First-principles data

- Mg2Se2Te5Zn5 in R3m, No. 160: optB88-vdW cell volume per atom 29.3 Å^3/atom